Computed values

We ran LAK on r2SCAN geometries on an O atom (bonded to 1 In, 1 Ga and 1 Zn; to 2 In, 1 Ga and 1 Zn without the defect; 2.50 Å from the defect) at an O vacancy (charge +2; the missing O was bonded to 1 In, 1 Ga and 2 Zn; nearest metals Zn at 1.8 Å, Zn at 1.8 Å, Ga at 2.7 Å, In at 3.0 Å and Zn at 3.0 Å) in amorphous InGaZnO₄ quenched at 3 K/ps (remark: such values missed their lab check; a learned potential made the glass; includes a lasting rearrangement of the glass; the sign means little, as η is near 1) and found that its ¹⁷O NMR quadrupolar coupling parameter C_Q is 3.77 MHz.
When an O atom (bonded to 2 Ga and 1 Zn at 1.84 to 2.02 Å) in amorphous mixed oxide of indium, gallium and zinc in the atomic proportions 1:1:2 (defect-free, quenched sample 4) is calculated with r2SCAN with semicore states (remark: such values missed their lab check; a learned potential made the glass; the sign means little, as η is near 1), the ¹⁷O NMR quadrupolar coupling parameter C_Q is 4.52 MHz.
When an O atom (bonded to 1 In, 1 Ga and 2 Zn; 2.79 Å from the defect) at interstitial H (charge +1; as a hydroxyl; nearest metals Zn at 2.3 Å, Zn at 2.3 Å, In at 2.6 Å, In at 2.9 Å and In at 3.0 Å) in amorphous mixed oxide of indium, gallium and zinc in the atomic proportions 3:1:2 is calculated with LAK on r2SCAN geometries (remark: such values missed their lab check; a learned potential made the glass), the ¹⁷O NMR quadrupolar coupling parameter C_Q is -2.42 MHz.
We ran LAK on r2SCAN geometries on an O atom (bonded to 3 In and 1 Zn at 1.99 to 2.28 Å) (the higher in coupling of 2 such) in amorphous In-Ga-Zn oxide (In:Ga:Zn = 5:1:3) (defect-free, quenched sample 3) (remark: such values missed their lab check; a learned potential made the glass) and found that its ¹⁷O NMR quadrupolar coupling parameter C_Q is 2.29 MHz.
When an O atom (bonded to 4 Zn; 2.90 Å from the defect) at an O vacancy (charge 0; the missing O was bonded to 2 Ga and 1 Zn; nearest metals Ga at 1.3 Å, Ga at 1.3 Å, Zn at 3.0 Å, Zn at 3.0 Å and Zn at 3.5 Å) in amorphous mixed oxide of indium, gallium and zinc in the atomic proportions 1:3:6 is calculated with LAK on r2SCAN geometries (remark: such values missed their lab check; a learned potential made the glass; includes a lasting rearrangement of the glass; the sign means little, as η is near 1), the ¹⁷O NMR quadrupolar coupling parameter C_Q is -3.36 MHz.
We ran r2SCAN with semicore states on an O atom (bonded to 2 In, 1 Ga and 1 Zn at 1.90 to 2.40 Å) in amorphous In-Ga-Zn oxide (In:Ga:Zn = 2:1:2) (defect-free, quenched sample 3) (remark: such values missed their lab check; a learned potential made the glass) and found that its ¹⁷O NMR quadrupolar coupling parameter C_Q is 1.09 MHz.
We ran HSE06 on r2SCAN geometries on an O atom (bonded to 2 Ga and 1 Zn at 1.83 to 1.94 Å) in amorphous In-Ga-Zn oxide (In:Ga:Zn = 1:3:2) (defect-free, quenched sample 1) (remark: such values missed their lab check; a learned potential made the glass) and found that its ¹⁷O NMR quadrupolar coupling parameter C_Q is 5.56 MHz.
We ran LAK on r2SCAN geometries on an O atom (bonded to 3 In and 1 Zn; 3.39 Å from the defect) at an O vacancy holding one H (charge -1; as H on metal; the missing O was bonded to 3 In and 1 Zn; nearest metals In at 1.9 Å, In at 2.2 Å, In at 2.2 Å, In at 2.4 Å and Zn at 2.9 Å) in amorphous mixed oxide of indium, gallium and zinc in the atomic proportions 4:2:3 (remark: such values missed their lab check; a learned potential made the glass; it may ionize in a larger cell; metals trap two of the electrons, and in HSE06 such forms are almost never as stable as charge +1) and found that its ¹⁷O NMR quadrupolar coupling parameter C_Q is 0.76 MHz.
We ran HSE06 on r2SCAN geometries on an O atom (bonded to 2 Ga and 1 Zn; 3.56 Å from the defect) at interstitial H (charge -1; as a hydroxyl; nearest metals Ga at 2.5 Å, Ga at 2.6 Å, Ga at 2.9 Å, Ga at 3.0 Å and Zn at 3.2 Å) in amorphous mixed oxide of indium, gallium and zinc in the atomic proportions 1:2:1 (remark: such values missed their lab check; a learned potential made the glass; metals trap two of the electrons, and in HSE06 such forms are almost never as stable as charge +1) and found that its ¹⁷O NMR quadrupolar coupling parameter C_Q is 5.30 MHz.
When an O atom (bonded to 3 Ga at 1.84 to 1.95 Å) in indium gallium oxide (amorphous, 1 In per 2 Ga) (defect-free, quenched sample 1) is calculated with r2SCAN with semicore states (remark: such values missed their lab check; a learned potential made the glass), the ¹⁷O NMR quadrupolar coupling parameter C_Q is 6.63 MHz.
We ran r2SCAN with semicore states on an O atom (bonded to 2 In and 1 Ga at 1.87 to 2.25 Å) in amorphous In-Ga-Zn oxide (In:Ga:Zn = 2:1:1) (defect-free, quenched sample 4) (remark: such values missed their lab check; a learned potential made the glass) and found that its ¹⁷O NMR quadrupolar coupling parameter C_Q is 4.60 MHz.